compound, case, method, remark, result
"WF6 on O-precovered Ru(0001) (quarter monolayer, hcp hollows, 2×2 periodicity)", "molecular adsorption, coverage 0.99 nm⁻²", rev-vdW-DF2, "partly dissociated, with a bond stretched by over 18%; a bond of the surface opens", shortest W-O bond length between adsorbate and surface 1.80 angstrom
"WF6 on W(110) precovered with 0.5 ML O in threefold hollow sites, (2×1) cell", "molecular adsorption, coverage 0.88 nm⁻²", rev-vdW-DF2, -, shortest W-O bond length between adsorbate and surface 2.04 angstrom
WF6 adsorbed on Ir(111)-(2×2)-O with 0.25 ML O in fcc hollows, "molecular adsorption, coverage 0.98 nm⁻²", rev-vdW-DF2, "partly dissociated, with a bond stretched by over 18%; a bond of the surface opens", shortest W-O bond length between adsorbate and surface 1.80 angstrom
"WCl5 precursor or reactant on a dried a-SiO2 film surface with strained, exposed Si and 1.4 free OH/nm²", "molecular adsorption, coverage 0.69 nm⁻²", r²SCAN+rVV10, "one small patch, and a learned potential made the glass; the surface is metastable, as it has a lower form; at best metastable, as a reacted form is lower in r2SCAN+rVV10; a bond of the surface opens", "shortest W-O bond length between adsorbate and surface 1.93 angstrom; closest H···Cl hydrogen-bonding contact, surface O-H as donor 2.08 angstrom; maximum change in W–Cl bond length upon adsorption 0.152 angstrom"
WF6 adsorbed on amorphous Al2O3 with 7.2 OH per nm², "coverage 0.90 per nm², intact", r²SCAN+rVV10, "one small patch, and a learned potential made the glass; the surface is metastable, as it has a lower form; a bond of the surface opens", "shortest W-O bond length between adsorbate and surface 2.13 angstrom; closest H···F hydrogen-bonding contact, surface O-H as donor 2.10 angstrom; maximum change in W–F bond length upon adsorption 0.067 angstrom"